Relaxed structures from a DFT study of these cases:
- an As vacancy with added H near the interface of Al2O3 on cation-terminated In0.5Ga0.5As(001)
- an As vacancy near the interface of Al2O3 on cation-terminated In0.5Ga0.5As(001)

They can include metastable forms and reference structures, such as a clean host or a free molecule. Learned potentials proposed many of the starting structures, and made any amorphous part.

A periodic cell (Al58As47Ga28H3In28O98), relaxed in r2SCAN:
262
Lattice="11.849 0 0 0 11.7451 0 0.4268 0.5867 31.418" pbc="T T T"
In 6.508 5.639 0.024
In 0.476 0.106 0.079
Ga 9.082 3.14 0.106
O 7.873 10.589 0.154
Ga 2.674 3.312 0.268
In 11.42 6.593 0.285
In 6.123 0.048 0.485
Ga 2.897 9.145 0.846
Ga 8.967 9.263 0.874
As 4.381 4.731 1.528
As 7.644 1.804 1.662
As 10.242 4.701 1.669
As 1.68 1.658 1.837
As 1.537 7.451 1.831
As 7.519 7.458 1.756
As 10.55 10.765 1.893
As 4.404 10.601 2.008
In 5.911 3.244 3.096
In 11.875 3.192 3.131
Ga 9.011 0.345 3.232
Ga 3.079 6.054 3.202
Ga 8.861 6.054 3.257
In 5.976 8.938 3.3
In 0.066 9.088 3.334
Ga 2.989 0.313 3.408
As 1.662 4.601 4.642
As 7.622 10.514 4.623
As 4.445 1.761 4.725
As 10.294 1.812 4.724
As 7.504 4.605 4.706
As 10.276 7.542 4.684
As 4.313 7.555 4.734
As 1.669 10.513 4.808
In 6.014 0.198 6.147
In 11.904 6.078 6.138
Ga 8.928 9.039 6.143
In 11.863 0.273 6.18
Ga 3.006 3.167 6.167
Ga 8.9 3.193 6.199
In 5.938 6.093 6.188
Ga 3 9.025 6.241
As 1.646 1.704 7.648
As 7.568 1.688 7.644
As 4.34 4.621 7.644
As 10.284 4.643 7.646
As 7.538 7.594 7.62
As 4.403 10.488 7.639
As 10.278 10.505 7.617
As 1.623 7.536 7.651
Ga 3.01 0.191 9.087
Ga 8.931 0.218 9.106
In 5.947 3.151 9.1
In 11.884 3.166 9.131
Ga 2.969 6.051 9.121
Ga 8.889 6.115 9.087
In 11.857 9.019 9.09
In 5.941 9.008 9.158
As 4.373 1.652 10.549
As 1.638 10.453 10.542
As 10.29 1.675 10.583
As 1.62 4.627 10.621
As 7.499 4.667 10.564
As 4.344 7.481 10.593
As 10.261 7.551 10.553
As 7.556 10.503 10.574
Ga 3.019 3.094 12.017
Ga 8.901 3.207 11.982
Ga 2.926 8.906 12.02
Ga 8.894 9.006 12.017
In 11.922 11.933 12.029
In 5.996 0.247 12.059
In 11.835 6.113 12.078
In 5.896 6.05 12.168
As 4.337 10.414 13.358
As 10.304 10.45 13.446
As 1.619 1.704 13.495
As 7.582 1.787 13.501
As 10.247 4.591 13.507
As 7.58 7.534 13.54
As 4.278 4.507 13.602
As 1.553 7.535 13.617
Ga 9.098 0.348 14.809
Ga 2.976 11.859 14.767
In 5.974 9.101 14.891
In 12.016 3.349 15.046
Ga 9.014 6.109 15.043
In 5.965 3.177 15.075
In 11.674 8.895 15.057
In 2.201 5.345 15.155
As 7.682 10.634 16.142
As 1.527 10.565 16.246
As 4.637 1.215 16.293
As 4.463 7.532 16.34
As 10.443 1.676 16.454
As 7.635 4.574 16.555
As 10.417 7.302 16.727
Ga 8.864 9.019 17.483
Ga 3.016 9.119 17.486
Ga 2.544 6.129 17.713
In 6.425 6.56 17.746
In 0.383 0.414 17.988
Ga 8.941 2.91 17.96
In 6.523 11.963 18.046
O 1.699 7.772 18.139
Ga 3.475 1.915 18.181
O 7.427 8.223 18.449
O 1.658 2.041 18.62
O 7.951 1.56 18.928
O 4.432 3.286 19.01
H 9.761 3.759 18.993
O 3.211 10.039 18.993
H 11.865 4.638 19.146
O 8.785 10.249 19.071
O 3.435 5.971 19.456
Al 0.922 8.259 19.605
O 4.094 0.865 19.659
O 0.785 4.595 19.735
O 5.937 10.556 19.702
Al 4.719 4.795 19.778
O 6.117 5.875 19.779
O 11.345 9.243 19.771
Al 7.303 9.399 19.768
O 11.699 11.714 19.971
Al 1.243 2.854 20.116
Al 10.197 10.672 20.097
Al 4.154 10.889 20.115
O 11.866 7.05 20.611
Al 8.064 1.504 20.746
Al 4.47 2.304 20.714
O 11.521 2.518 20.816
O 2.268 8.309 20.813
O 6.336 2.235 20.943
Al 3.173 6.851 20.961
O 9.631 0.554 21.114
O 2.66 2.983 21.127
O 7.202 8.299 21.209
Al 0.509 5.551 21.256
Al 6.267 6.757 21.336
O 4.812 4.074 21.413
Al 10.939 8.427 21.412
O 8.62 3.14 21.511
O 9.561 9.657 21.453
Al 11.477 0.834 21.607
O 3.28 10.634 21.764
O 2.187 5.66 21.89
O 4.606 6.955 21.934
O 7.417 11.963 21.945
Al 10.347 3.299 21.951
Al 6.823 3.722 21.95
O 4.381 1.192 22.224
O 10.981 4.954 22.183
Al 2.19 9.279 22.324
O 1.309 0.964 22.363
O 6.983 5.492 22.364
Al 3.117 4.13 22.459
O 9.868 7.449 22.476
Al 8.468 8.635 22.53
O 0.366 9.131 22.48
Al 6.065 1.103 22.657
Al 9.042 11.525 22.807
Al 2.913 12.078 22.839
O 10.92 11.492 23.031
O 11.078 2.383 23.268
O 6.584 2.733 23.394
Al 10.292 6.07 23.472
O 2.889 8.12 23.535
O 1.645 3.804 23.6
O 4.198 4.801 23.713
O 8.585 10.024 23.71
Al 1.096 2.095 23.786
Al 3.846 6.609 23.828
Al 11.878 10.285 23.811
O 7.63 7.746 23.858
O 8.905 1.214 23.951
O 1.869 10.398 23.998
Al 7.272 6.054 24.066
O 8.973 5.223 24.238
O 6.245 0.488 24.405
O 2.835 1.32 24.356
O 11.779 6.395 24.402
Al 7.405 1.802 24.629
Al 1.208 5.152 24.738
O 5.341 6.882 24.7
Al 10.368 1.723 24.912
Al 2.447 9.013 25.012
Al 8.215 8.986 25.124
O 12.145 1.477 25.233
Al 5.087 4.618 25.24
O 2.652 6.008 25.229
O 11.071 9.603 25.215
O 6.832 4.82 25.253
O 6.403 9.588 25.41
O 9.521 7.609 25.554
Al 8.58 4.183 25.714
Al 11.439 7.813 25.688
O 10.288 3.406 25.782
Al 3.723 1.469 25.892
Al 5.443 8.204 25.895
Al 6.125 11.259 25.882
O 4.671 3.021 25.965
O 7.881 2.563 26.084
O 1.291 8.356 26.146
O 3.763 8.796 26.141
O 9.788 0.538 26.283
O 1.081 4.339 26.309
O 4.607 11.82 26.548
O 8.639 9.741 26.708
Al 10.33 10.544 26.698
Al 0.777 1.079 26.85
O 4.566 5.373 26.867
Al 2.662 5.141 27.022
O 11.193 6.6 27.036
O 2.432 1.516 27.134
Al 11.461 3.701 27.102
Al 9.425 6.687 27.057
O 6.631 7.491 27.057
O 12.132 11.203 27.056
O 6.983 12.094 27.225
O 8.765 5.08 27.255
Al 8.501 1.311 27.391
Al 2.637 8.142 27.538
Al 4.892 3.681 27.739
O 11.579 2.098 27.868
O 1.957 6.502 27.956
Al 7.671 8.867 28.04
Al 5.645 6.353 28.094
O 3.144 3.846 28.206
O 10.86 9.473 28.206
O 4.215 7.598 28.324
O 6.302 4.636 28.445
Al 12.153 6.243 28.447
O 6.087 9.722 28.427
Al 5.448 12.134 28.378
O 4.944 2.117 28.48
O 8.836 2.702 28.539
O 8.901 7.493 28.467
O 2.003 9.553 28.644
Al 0.401 10.437 28.613
Al 8.046 4.25 28.722
O 11.794 4.53 28.69
Al 3.111 1.982 28.778
O 9.264 12.084 28.842
Al 10.602 1.431 29.24
O 3.742 11.924 29.159
Al 5.213 8.575 29.407
Al 10.024 8.502 29.467
O 8.471 9.534 29.516
O 6.189 7.116 29.727
O 11.474 7.218 29.675
O 11.784 11.789 29.713
Al 3.05 10.485 29.753
Al 8.105 11.186 29.813
O 6.54 12.039 29.846
O 1.73 2.152 29.909
Al 0.655 3.559 30.039
O 8.327 4.767 30.437
O 10.907 2.7 30.569
O 4.186 9.369 30.564
H 4.115 3.228 30.698
O 1.51 4.668 31.083
O 10.451 8.803 31.195
O 2.134 10.76 31.224

A periodic cell (Al58As47Ga28H3In28O98), relaxed in r2SCAN:
262
Lattice="11.849 0 0 0 11.7451 0 0.4268 0.5867 31.418" pbc="T T T"
In 6.511 5.634 0.025
In 0.464 0.118 0.066
Ga 9.085 3.143 0.107
O 7.874 10.595 0.143
Ga 2.666 3.315 0.261
In 11.423 6.592 0.279
In 6.124 0.051 0.48
Ga 2.89 9.155 0.844
Ga 8.965 9.267 0.864
As 4.382 4.724 1.53
As 7.648 1.802 1.664
As 10.248 4.7 1.67
As 1.679 1.656 1.831
As 1.54 7.451 1.829
As 7.524 7.456 1.754
As 10.55 10.764 1.891
As 4.408 10.599 2.007
In 5.914 3.238 3.099
In 11.878 3.187 3.134
Ga 9.013 0.339 3.234
Ga 3.082 6.051 3.203
Ga 8.865 6.05 3.258
In 5.977 8.931 3.3
In 0.065 9.084 3.332
Ga 2.989 0.308 3.405
As 1.669 4.592 4.646
As 7.626 10.502 4.627
As 4.45 1.75 4.727
As 10.3 1.802 4.728
As 7.51 4.596 4.709
As 4.319 7.544 4.739
As 10.281 7.533 4.689
As 1.674 10.503 4.808
In 11.909 6.067 6.142
Ga 8.931 9.026 6.15
In 6.017 0.183 6.151
In 11.87 0.26 6.183
Ga 3.015 3.155 6.172
Ga 8.906 3.181 6.203
In 5.945 6.081 6.194
Ga 3.003 9.012 6.245
As 7.575 1.671 7.648
As 7.546 7.577 7.632
As 4.41 10.47 7.646
As 10.287 10.488 7.623
As 1.658 1.685 7.654
As 4.351 4.604 7.654
As 10.291 4.629 7.652
As 1.632 7.517 7.661
Ga 3.021 0.171 9.099
Ga 8.937 0.198 9.11
In 5.958 3.13 9.11
In 11.897 3.151 9.132
Ga 2.976 6.028 9.134
Ga 8.9 6.097 9.1
In 11.862 8.998 9.098
In 5.94 8.983 9.168
As 4.384 1.632 10.565
As 10.307 1.654 10.581
As 1.633 4.596 10.637
As 7.514 4.64 10.578
As 4.347 7.454 10.612
As 10.279 7.522 10.57
As 1.649 10.425 10.553
As 7.563 10.477 10.578
Ga 3.029 3.063 12.046
Ga 8.932 3.183 11.988
Ga 2.921 8.872 12.046
Ga 8.896 8.975 12.021
In 11.936 11.915 12.03
In 11.857 6.08 12.1
In 6.004 11.96 12.067
In 5.897 6.008 12.182
As 4.346 10.377 13.367
As 10.316 10.425 13.434
As 1.625 1.671 13.52
As 7.605 1.759 13.492
As 10.27 4.565 13.532
As 7.583 7.501 13.541
As 4.261 4.49 13.639
As 1.562 7.486 13.661
Ga 9.108 0.31 14.799
Ga 2.964 11.798 14.777
In 5.911 8.986 14.912
In 6.006 3.174 15.049
In 0.257 3.406 15.055
Ga 9.017 6.088 15.052
In 11.654 8.86 15.052
In 2.339 5.435 15.397
As 7.676 10.56 16.087
As 4.712 1.153 16.234
As 4.415 7.375 16.327
As 1.568 10.448 16.276
As 10.462 1.67 16.431
As 7.655 4.549 16.562
As 10.41 7.281 16.744
Ga 2.982 8.893 17.538
Ga 8.845 8.992 17.492
H 1.334 2.797 17.728
In 6.414 6.523 17.754
In 0.279 11.994 17.936
Ga 8.968 2.895 17.969
In 6.62 11.905 18.01
Ga 3.652 1.908 18.126
Ga 2.062 5.771 18.149
O 1.62 7.651 18.236
O 7.371 8.235 18.438
O 1.665 2.244 18.464
O 7.965 1.537 18.916
O 4.459 3.294 19.017
H 9.749 3.727 19.019
O 3.251 9.934 18.965
O 8.764 10.252 19.081
O 3.467 5.983 19.515
O 0.962 4.758 19.629
O 3.949 0.871 19.658
Al 0.895 8.297 19.662
O 5.918 10.59 19.689
Al 4.735 4.806 19.801
O 6.14 5.872 19.798
O 11.332 9.307 19.799
Al 7.27 9.409 19.766
O 11.697 11.771 19.952
Al 1.244 3.077 20.073
Al 10.175 10.721 20.119
Al 4.115 10.874 20.083
Al 8.06 1.512 20.736
Al 4.439 2.298 20.73
O 11.829 7.117 20.658
O 11.563 2.595 20.762
O 2.26 8.322 20.842
O 6.321 2.215 20.923
Al 3.178 6.872 21.001
O 9.647 0.593 21.103
O 2.658 2.992 21.107
Al 0.514 5.575 21.143
O 7.194 8.319 21.21
Al 6.271 6.769 21.35
O 4.823 4.063 21.423
Al 10.918 8.477 21.449
O 8.611 3.153 21.483
O 9.541 9.715 21.487
Al 11.49 0.91 21.613
O 3.262 10.639 21.744
Al 10.349 3.339 21.892
Al 6.804 3.722 21.932
O 2.176 5.7 21.93
O 7.43 11.956 21.926
O 4.619 6.98 21.96
O 10.996 4.982 22.127
O 4.385 1.173 22.21
Al 2.182 9.295 22.342
O 1.317 0.971 22.36
O 6.992 5.492 22.357
Al 3.097 4.157 22.459
O 9.844 7.484 22.49
Al 8.442 8.66 22.545
O 0.36 9.167 22.501
Al 6.072 1.093 22.638
Al 9.049 11.521 22.799
Al 2.912 12.077 22.837
O 10.92 11.519 23.03
O 11.078 2.375 23.193
O 6.584 2.728 23.372
Al 10.318 6.077 23.426
O 1.64 3.811 23.598
O 2.888 8.147 23.551
O 4.189 4.817 23.707
O 8.565 10.037 23.731
Al 1.114 2.105 23.772
Al 3.827 6.622 23.833
Al 11.88 10.325 23.825
O 8.899 1.225 23.93
O 7.599 7.753 23.859
Al 7.327 6.043 24.044
O 1.878 10.429 24.006
O 9.005 5.228 24.213
O 2.845 1.344 24.341
O 6.248 0.487 24.389
O 11.773 6.412 24.393
Al 7.4 1.81 24.615
Al 1.201 5.167 24.724
O 5.301 6.868 24.744
Al 10.367 1.722 24.873
Al 2.444 9.039 25.026
Al 8.195 8.99 25.137
O 12.141 1.483 25.203
Al 5.093 4.688 25.237
O 6.852 4.836 25.238
O 2.643 6.017 25.234
O 11.064 9.618 25.213
O 6.386 9.589 25.42
O 9.501 7.625 25.559
O 10.294 3.403 25.747
Al 8.594 4.185 25.696
Al 11.43 7.826 25.678
Al 3.73 1.505 25.879
Al 5.427 8.205 25.915
Al 6.117 11.268 25.871
O 4.676 3.062 25.951
O 7.882 2.57 26.071
O 1.282 8.372 26.145
O 3.754 8.821 26.159
O 9.786 0.543 26.26
O 1.071 4.352 26.298
O 4.604 11.847 26.534
O 8.628 9.752 26.716
Al 10.32 10.553 26.695
Al 0.773 1.093 26.827
O 4.565 5.394 26.884
Al 2.655 5.153 27.014
O 11.187 6.614 27.028
O 12.128 11.218 27.047
O 2.427 1.535 27.113
Al 11.452 3.711 27.084
Al 9.42 6.694 27.055
O 6.629 7.5 27.07
O 8.783 5.075 27.244
O 6.978 12.103 27.214
Al 8.501 1.312 27.369
Al 2.63 8.155 27.544
Al 4.891 3.698 27.726
O 11.574 2.108 27.848
O 1.952 6.512 27.954
Al 7.669 8.87 28.047
Al 5.644 6.361 28.106
O 3.138 3.856 28.196
O 10.858 9.482 28.202
O 4.212 7.613 28.33
O 6.313 4.641 28.438
Al 12.147 6.25 28.436
O 6.092 9.73 28.441
Al 5.445 12.152 28.368
O 4.938 2.132 28.466
O 8.857 2.7 28.526
O 8.9 7.492 28.471
O 1.994 9.568 28.646
Al 0.395 10.455 28.607
Al 8.056 4.249 28.712
O 11.787 4.537 28.677
Al 3.104 1.996 28.761
O 9.259 12.081 28.819
O 3.739 11.937 29.146
Al 10.581 1.453 29.218
Al 5.21 8.585 29.415
Al 10.027 8.506 29.465
O 8.475 9.536 29.52
O 6.18 7.12 29.739
O 11.472 7.221 29.671
Al 3.046 10.501 29.749
O 11.77 11.807 29.703
Al 8.1 11.19 29.8
O 6.541 12.056 29.838
O 1.727 2.162 29.898
Al 0.65 3.567 30.026
O 8.331 4.762 30.431
O 10.903 2.708 30.56
O 4.18 9.384 30.564
H 4.109 3.241 30.688
O 1.502 4.674 31.077
O 10.455 8.805 31.194
O 2.132 10.777 31.223

A periodic cell (Al58As47Ga28H3In28O98), relaxed in r2SCAN:
262
Lattice="11.849 0 0 0 11.7451 0 0.4268 0.5867 31.418" pbc="T T T"
In 6.52 5.633 0.028
In 0.469 0.118 0.065
Ga 9.094 3.142 0.108
O 7.874 10.595 0.143
Ga 2.671 3.317 0.259
In 11.43 6.596 0.279
In 6.128 0.058 0.474
Ga 2.898 9.163 0.847
Ga 8.971 9.271 0.861
As 4.383 4.736 1.526
As 7.647 1.811 1.66
As 10.251 4.709 1.668
As 1.68 1.665 1.83
As 1.543 7.463 1.829
As 7.527 7.464 1.751
As 10.55 10.776 1.887
As 4.411 10.616 2.006
In 11.884 3.203 3.129
In 5.915 3.252 3.092
Ga 9.015 0.355 3.228
Ga 3.087 6.067 3.197
Ga 8.869 6.064 3.254
In 5.982 8.947 3.293
In 0.069 9.101 3.325
Ga 2.993 0.326 3.402
As 1.67 4.616 4.64
As 7.626 10.525 4.62
As 4.449 1.774 4.723
As 10.298 1.824 4.72
As 7.509 4.616 4.702
As 4.318 7.568 4.732
As 10.282 7.556 4.681
As 1.672 10.525 4.803
In 6.019 0.211 6.141
In 11.914 6.098 6.133
Ga 8.932 9.053 6.139
In 11.869 0.288 6.174
Ga 3.015 3.185 6.163
Ga 8.906 3.207 6.194
In 5.946 6.106 6.183
Ga 3.003 9.04 6.237
As 1.651 1.723 7.641
As 7.574 1.701 7.641
As 4.35 4.637 7.645
As 10.291 4.664 7.637
As 7.543 7.609 7.618
As 4.405 10.506 7.634
As 10.283 10.521 7.612
As 1.629 7.554 7.656
Ga 3.017 0.216 9.08
Ga 8.936 0.233 9.102
In 5.957 3.164 9.099
In 11.894 3.192 9.119
Ga 2.979 6.068 9.123
Ga 8.901 6.133 9.081
In 5.941 9.022 9.148
In 11.861 9.042 9.09
As 1.638 10.49 10.537
As 4.381 1.667 10.552
As 10.299 1.702 10.568
As 1.631 4.639 10.622
As 7.518 4.679 10.558
As 4.349 7.503 10.596
As 10.267 7.57 10.554
As 7.553 10.517 10.566
In 11.934 0.24 12.025
Ga 3.031 3.11 12.023
Ga 8.916 3.218 11.981
Ga 2.923 8.942 12.009
Ga 8.887 9.022 12.009
In 6.001 0.258 12.062
In 11.853 6.135 12.072
In 5.911 6.057 12.153
As 4.343 10.423 13.359
As 10.275 10.516 13.407
As 1.644 1.723 13.518
As 7.586 1.805 13.495
As 10.276 4.606 13.5
As 7.586 7.54 13.542
As 4.289 4.534 13.594
As 1.556 7.576 13.603
Ga 9.075 0.366 14.83
Ga 2.991 11.857 14.787
In 5.896 9.015 14.899
In 0.241 3.433 15.043
Ga 9.014 6.092 15.025
In 11.655 8.973 14.97
In 5.979 3.206 15.057
In 2.314 5.47 15.256
As 7.626 10.614 16.115
As 4.653 1.241 16.284
As 4.36 7.404 16.323
As 1.514 10.572 16.272
As 10.458 1.726 16.431
As 7.646 4.588 16.553
As 10.411 7.376 16.663
Ga 3.031 9.076 17.427
Ga 8.834 9.044 17.476
H 0.715 7.594 17.554
In 6.378 6.538 17.746
In 0.359 0.471 18
Ga 8.951 2.906 17.977
In 6.515 11.958 18.041
Ga 3.478 1.916 18.171
Ga 2.107 5.421 18.191
O 1.483 7.684 18.171
O 7.376 8.228 18.405
O 1.672 2.068 18.6
O 7.956 1.53 18.91
O 4.417 3.288 19.022
H 9.697 3.752 19.041
O 3.196 9.916 18.985
O 8.775 10.223 19.084
O 3.459 5.968 19.525
O 4.071 0.833 19.636
O 0.988 4.671 19.681
Al 0.92 8.311 19.727
O 5.904 10.529 19.677
Al 4.74 4.787 19.81
O 6.132 5.872 19.786
O 11.325 9.254 19.808
Al 7.276 9.383 19.753
O 11.703 11.715 19.967
Al 1.266 2.957 20.071
Al 10.187 10.687 20.114
Al 4.12 10.85 20.086
Al 8.071 1.49 20.734
Al 4.46 2.274 20.719
O 11.881 7.081 20.681
O 11.56 2.546 20.782
O 2.306 8.3 20.836
O 6.338 2.197 20.922
Al 3.199 6.836 21.024
O 9.645 0.56 21.1
O 2.683 2.952 21.146
Al 0.546 5.523 21.166
O 7.21 8.291 21.197
Al 6.285 6.746 21.35
O 4.854 4.047 21.426
O 8.623 3.125 21.491
Al 10.919 8.437 21.455
O 9.551 9.683 21.49
Al 11.494 0.862 21.601
O 3.262 10.623 21.743
Al 10.361 3.303 21.902
Al 6.815 3.697 21.933
O 7.432 11.928 21.923
O 2.201 5.675 21.958
O 4.64 6.961 21.974
O 11.011 4.949 22.132
O 4.401 1.149 22.21
O 7.017 5.468 22.348
O 1.315 0.942 22.368
Al 2.198 9.278 22.355
Al 3.112 4.116 22.477
O 9.847 7.447 22.49
Al 8.446 8.635 22.542
O 0.374 9.142 22.487
Al 6.083 1.07 22.641
Al 9.051 11.496 22.797
Al 2.922 12.074 22.83
O 10.922 11.492 23.028
O 11.081 2.365 23.224
O 6.596 2.705 23.375
Al 10.335 6.043 23.424
O 1.642 3.789 23.612
O 2.894 8.121 23.555
O 4.201 4.793 23.716
O 8.565 10.01 23.729
Al 1.106 2.084 23.774
Al 3.827 6.593 23.84
Al 11.886 10.299 23.82
O 8.906 1.196 23.936
O 7.595 7.726 23.854
Al 7.36 6.011 24.033
O 1.879 10.396 24.009
O 9.024 5.198 24.214
O 2.852 1.328 24.34
O 6.257 0.465 24.392
O 11.781 6.391 24.398
Al 7.409 1.787 24.619
Al 1.206 5.142 24.734
O 5.289 6.84 24.766
Al 10.373 1.702 24.881
Al 2.445 9.013 25.032
Al 8.193 8.967 25.136
O 12.146 1.457 25.211
Al 5.104 4.695 25.249
O 6.867 4.825 25.239
O 2.648 5.992 25.243
O 11.068 9.595 25.21
O 6.384 9.568 25.421
O 9.497 7.604 25.56
Al 8.602 4.164 25.704
Al 11.431 7.805 25.68
O 10.298 3.383 25.763
Al 3.737 1.499 25.878
Al 5.425 8.185 25.922
Al 6.121 11.249 25.875
O 4.682 3.059 25.959
O 7.886 2.551 26.075
O 1.282 8.349 26.152
O 3.753 8.805 26.169
O 9.79 0.525 26.268
O 1.073 4.336 26.311
O 4.611 11.839 26.535
O 8.629 9.734 26.714
Al 10.324 10.534 26.693
Al 0.779 1.074 26.834
O 4.569 5.384 26.901
Al 2.658 5.138 27.022
O 11.186 6.6 27.032
O 2.433 1.525 27.114
Al 11.457 3.692 27.094
Al 9.419 6.68 27.059
O 6.629 7.488 27.08
O 12.134 11.198 27.051
O 8.785 5.06 27.249
O 6.983 12.085 27.217
Al 8.505 1.295 27.374
Al 2.629 8.14 27.555
Al 4.895 3.686 27.733
O 11.582 2.091 27.857
O 1.953 6.497 27.963
Al 7.669 8.857 28.048
Al 5.645 6.351 28.119
O 3.141 3.842 28.205
O 10.856 9.471 28.204
O 4.211 7.603 28.343
Al 12.146 6.238 28.44
O 6.092 9.723 28.442
Al 5.446 12.139 28.366
O 4.943 2.12 28.471
O 8.862 2.688 28.533
O 6.317 4.63 28.45
O 8.9 7.48 28.475
Al 0.393 10.441 28.612
Al 8.06 4.237 28.717
O 11.784 4.525 28.684
O 1.992 9.553 28.655
Al 3.108 1.984 28.761
O 9.26 12.07 28.826
O 3.739 11.925 29.144
Al 10.582 1.441 29.224
Al 5.212 8.58 29.42
Al 10.026 8.496 29.466
O 8.472 9.524 29.524
O 6.184 7.116 29.745
O 11.471 7.212 29.674
O 11.772 11.795 29.708
Al 3.046 10.492 29.751
Al 8.097 11.179 29.8
O 6.54 12.047 29.838
O 1.734 2.153 29.904
Al 0.655 3.559 30.029
O 8.339 4.759 30.433
O 10.909 2.699 30.566
O 4.184 9.383 30.57
H 4.121 3.243 30.694
O 1.506 4.671 31.075
O 10.462 8.808 31.193
O 2.136 10.777 31.226
